tetragonal V₃Te₂ (space group I4/mmm, #139), S_Te defect, 1/10 substitution | OFR2 | D(E) averaged from about 0.4 eV below to about 0.4 eV above E_F 0.732 states/eV per atom
monoclinic Y₆As₃TeS₂ (space group C2/m, #12), Vac_S (q = 0) defect, 36-atom supercell | DFT-LDA | D(E) averaged from about 0.4 eV below to about 0.4 eV above E_F 0.357 states/eV per atom
Rh4SiP (space group R-3m), Cl substituting for P, 1 in 4 | HSE | D(E) averaged from about 0.4 eV below to about 0.4 eV above E_F 0.350 states/eV per atom
orthorhombic TaCuGe (space group Pnma, #62), Ta_Cu (q = 0) defect, 24-atom supercell | DFT-LDA | D(E) averaged from about 0.4 eV below to about 0.4 eV above E_F 0.385 states/eV per atom
monoclinic AgCu₂ (space group Cm, #8) | r²SCAN | D(E) averaged from about 0.4 eV below to about 0.4 eV above E_F 0.284 states/eV per atom
cubic Ti₃In (space group Fm3̄m, #225), In_Ti (q = 0) defect (next to 4 In and 4 Ti), 32-atom supercell | HSE | D(E) averaged from about 0.4 eV below to about 0.4 eV above E_F 0.465 states/eV per atom | spin polarization near E_F -7.45 % | largest on-site spin moment 1.729 μ_B
tetragonal YScAgCu (space group P4mm, #99) | r²SCAN | D(E) averaged from about 0.4 eV below to about 0.4 eV above E_F 0.720 states/eV per atom
tetragonal Ba₂Zn₃In₄Sn (space group P4̄m2, #115) | rev-vdW-DF2 | D(E) averaged from about 0.4 eV below to about 0.4 eV above E_F 0.388 states/eV per atom
Y5Si3 (space group Fmmm), Al substituting for Si (10-fold site), 1 in 12 | GGA-PBEsol | D(E) averaged from about 0.4 eV below to about 0.4 eV above E_F 1.080 states/eV per atom
P-Ti₃AlC, As_Al defect, doped with 25% arsenic | r²SCAN | D(E) averaged from about 0.4 eV below to about 0.4 eV above E_F 0.665 states/eV per atom
rhombohedral ordered ScAs₀.₅Sb₀.₅ (space group R3̄m, #166) | LAK | D(E) averaged from about 0.4 eV below to about 0.4 eV above E_F 0.165 states/eV per atom
tetragonal LaMn₂BSi₂ (space group P4/mmm, #123), Sn_Si defect, 1/8 substitution | GGA-PBEsol | D(E) averaged from about 0.4 eV below to about 0.4 eV above E_F 0.615 states/eV per atom | spin polarization near E_F -17.49 % | M_tot per cell 4.447 μ_B | largest on-site spin moment 0.638 μ_B
hexagonal PtSn, Cu_Sn defect, 1/16 substitution | HSE | D(E) averaged from about 0.4 eV below to about 0.4 eV above E_F 0.305 states/eV per atom
orthorhombic ordered Hf₀.₅Zr₀.₅Ge (space group Pmc2₁, #26) | r²SCAN+SOC | D(E) averaged from about 0.4 eV below to about 0.4 eV above E_F 0.275 states/eV per atom
tetragonal Sc₉ZrIn₂ (space group P4/mmm, #123), Y_Sc defect (site 1 of 4), 1/18 substitution | r²SCAN | D(E) averaged from about 0.4 eV below to about 0.4 eV above E_F 1.304 states/eV per atom
monoclinic Y₄GeBi₂Te (space group P2/m, #10), Vac_Bi (q = 0) defect (site 1 of 2), 32-atom supercell | HSE | D(E) averaged from about 0.4 eV below to about 0.4 eV above E_F 0.191 states/eV per atom